Calculated properties

r²SCAN gives V5W4Rh intermetallic [P4/mmm] a field gradient Vzz (Rh) of -9.24 ×10²¹ V/m² and a field gradient's asymmetry (Rh) of 0.00.
r²SCAN predicts that barium rhodium germanide (BaRh3Ge6) [Cmcm] has a field gradient Vzz (Ba) of 3.43 ×10²¹ V/m², a field gradient's asymmetry (Ba) of 0.63, a quadrupole coupling size (Ba) of 19.6 MHz and a highest NQR line (Ba) of 10.4 MHz.
r²SCAN predicts that hafnium zirconium titanium nitride (HfZr2TiN) [P4/mmm] has a field gradient Vzz (Hf) of 8.97 ×10²¹ V/m², a field gradient's asymmetry (Hf) of 0.00, a quadrupole coupling size (Hf) of 731 MHz, a highest NQR line (Hf) of 157 MHz, a field gradient Vzz (Zr) of -12.3 ×10²¹ V/m² and a field gradient's asymmetry (Zr) of 0.22.
r2SCAN+rVV10 gives La4GeSb2Se [P2/m] a field gradient Vzz (Ge) of -1.07 ×10²¹ V/m², a field gradient's asymmetry (Ge) of 0.30, a quadrupole coupling size (Ge) of 5.06 MHz, a highest NQR line (Ge) of 0.836 MHz, a field gradient Vzz (Se) of 1.97 ×10²¹ V/m² and a field gradient's asymmetry (Se) of 0.87.
r²SCAN gives MgIn4Ga intermetallic [Pmmm] a field gradient Vzz (Mg) of -0.37 ×10²¹ V/m², a field gradient's asymmetry (Mg) of 0.90, a quadrupole coupling size (Mg) of 1.76 MHz, a highest NQR line (Mg) of 0.473 MHz, a field gradient Vzz (Ga) of -2.17 ×10²¹ V/m² and a field gradient's asymmetry (Ga) of 0.46.
r2SCAN+rVV10 predicts that thallium manganese zirconium selenide (Tl2MnZr2Se6) [C2/m] has a field gradient Vzz (Zr) of -1.41 ×10²¹ V/m², a field gradient's asymmetry (Zr) of 0.32, a quadrupole coupling size (Zr) of 6.00 MHz and a highest NQR line (Zr) of 1.77 MHz.
r²SCAN gives Fe2Ni3Pt2 intermetallic [C2/m] a field gradient Vzz (Fe) of -2.21 ×10²¹ V/m² and a field gradient's asymmetry (Fe) of 0.63.
r²SCAN gives SrAgAl intermetallic [P21/c] a field gradient Vzz (Sr) of 2.25 ×10²¹ V/m², a field gradient's asymmetry (Sr) of 0.88, a quadrupole coupling size (Sr) of 16.6 MHz, a highest NQR line (Sr) of 2.59 MHz, a field gradient Vzz (Ag) of 13.8 ×10²¹ V/m² and a field gradient's asymmetry (Ag) of 0.17.
r2SCAN+U+rVV10 gives magnesium manganese iodide (MgMnI4) [R-3m] a field gradient Vzz (Mg) of 0.00 ×10²¹ V/m², a field gradient Vzz (Mn) of -0.029 ×10²¹ V/m², a field gradient's asymmetry (Mn) of 0.00, a quadrupole coupling size (Mn) of 0.235 MHz and a highest NQR line (Mn) of 0.070 MHz.
r²SCAN predicts that RbBeCmF6 [P21/m] has a field gradient Vzz (Rb) of 1.53 ×10²¹ V/m², a field gradient's asymmetry (Rb) of 0.44, a quadrupole coupling size (Rb) of 4.95 MHz, a highest NQR line (Rb) of 2.55 MHz, a field gradient Vzz (Be) of -0.059 ×10²¹ V/m² and a field gradient's asymmetry (Be) of 0.90.
r²SCAN gives Ga8As7P [F-43m] a field gradient Vzz (P) of 0.00 ×10²¹ V/m².
r²SCAN gives barium europium molybdenum oxide (Ba3Eu2MoO9) [C2/m] a field gradient Vzz (Mo) of -4.54 ×10²¹ V/m², a field gradient's asymmetry (Mo) of 0.13, a quadrupole coupling size (Mo) of 2.41 MHz and a highest NQR line (Mo) of 0.722 MHz.
r2SCAN+rVV10 gives potassium thallium iridium bromide (K2TlIrBr6) [R-3] a field gradient Vzz (K) of 0.84 ×10²¹ V/m², a field gradient's asymmetry (K) of 0.00, a quadrupole coupling size (K) of 1.23 MHz, a highest NQR line (K) of 0.616 MHz, a field gradient Vzz (Tl) of 4.58 ×10²¹ V/m² and a field gradient's asymmetry (Tl) of 0.00.
r2SCAN+rVV10 predicts that cesium thallium silver chloride (CsTl2AgCl4) [Cmcm] has a field gradient Vzz (Cs) of -1.23 ×10²¹ V/m², a field gradient's asymmetry (Cs) of 0.67, a quadrupole coupling size (Cs) of 0.102 MHz, a highest NQR line (Cs) of 0.021 MHz, a field gradient Vzz (Tl) of 1.38 ×10²¹ V/m² and a field gradient's asymmetry (Tl) of 0.88.
r2SCAN+rVV10 predicts that lanthanum bismuth arsenide (La6BiAs4) [Cmcm] has a field gradient Vzz (Bi) of -20.2 ×10²¹ V/m², a field gradient's asymmetry (Bi) of 0.76, a quadrupole coupling size (Bi) of 206 MHz and a highest NQR line (Bi) of 32.6 MHz.
r2SCAN+rVV10 gives C22H15NOS [P-1] a field gradient Vzz (O) of 17.1 ×10²¹ V/m², a field gradient's asymmetry (O) of 0.63, a quadrupole coupling size (O) of 10.6 MHz, a highest NQR line (O) of 2.98 MHz, a field gradient Vzz (N) of -7.23 ×10²¹ V/m² and a field gradient's asymmetry (N) of 0.34.
r2SCAN+rVV10 predicts that rubidium silver bismuth chloride (RbAgBiCl6) [C2] has a field gradient Vzz (Rb) of -0.80 ×10²¹ V/m², a field gradient's asymmetry (Rb) of 0.33, a quadrupole coupling size (Rb) of 2.57 MHz, a highest NQR line (Rb) of 1.31 MHz, a field gradient Vzz (Ag) of -8.07 ×10²¹ V/m² and a field gradient's asymmetry (Ag) of 0.02.
r²SCAN gives Nb4FeBi2 intermetallic [I4/mcm] a field gradient Vzz (Bi) of -5.82 ×10²¹ V/m², a field gradient's asymmetry (Bi) of 0.75, a quadrupole coupling size (Bi) of 59.4 MHz and a highest NQR line (Bi) of 9.43 MHz.
r²SCAN predicts that niobium manganese phosphide (NbMnP2) [Pnma] has a field gradient Vzz (Nb) of -2.78 ×10²¹ V/m², a field gradient's asymmetry (Nb) of 1, a quadrupole coupling size (Nb) of 21.5 MHz, a highest NQR line (Nb) of 3.28 MHz, a field gradient Vzz (Mn) of -1.60 ×10²¹ V/m² and a field gradient's asymmetry (Mn) of 0.28.
r²SCAN gives magnesium rhodium silicide (MgRh4Si6) [I-42m] a field gradient Vzz (Mg) of 1.96 ×10²¹ V/m², a field gradient's asymmetry (Mg) of 0.00, a quadrupole coupling size (Mg) of 9.41 MHz, a highest NQR line (Mg) of 2.82 MHz, a field gradient Vzz (Rh) of 2.98 ×10²¹ V/m² and a field gradient's asymmetry (Rh) of 0.99.
r2SCAN+rVV10 gives Rb2Pt(OH)6 [P-3] a field gradient Vzz (Rb) of 0.66 ×10²¹ V/m², a field gradient's asymmetry (Rb) of 0.00, a quadrupole coupling size (Rb) of 2.12 MHz, a highest NQR line (Rb) of 1.06 MHz, a field gradient Vzz (O) of -13.0 ×10²¹ V/m² and a field gradient's asymmetry (O) of 0.68.
r²SCAN gives Co2Sn3 intermetallic [R-3c] a field gradient Vzz (Co) of -1.21 ×10²¹ V/m², a field gradient's asymmetry (Co) of 0.00, a quadrupole coupling size (Co) of 12.2 MHz, a highest NQR line (Co) of 2.62 MHz, a field gradient Vzz (Sn) of 25.5 ×10²¹ V/m² and a field gradient's asymmetry (Sn) of 0.53.
r2SCAN+rVV10 gives CsAcGeS4 [P21/m] a field gradient Vzz (Ge) of -3.16 ×10²¹ V/m², a field gradient's asymmetry (Ge) of 0.65, a quadrupole coupling size (Ge) of 15.0 MHz and a highest NQR line (Ge) of 2.41 MHz.
r2SCAN+U gives KTl2PuCl6 [P21/c] a field gradient Vzz (K) of 0.78 ×10²¹ V/m², a field gradient's asymmetry (K) of 0.72, a quadrupole coupling size (K) of 1.14 MHz, a highest NQR line (K) of 0.619 MHz, a field gradient Vzz (Tl) of 4.54 ×10²¹ V/m² and a field gradient's asymmetry (Tl) of 0.49.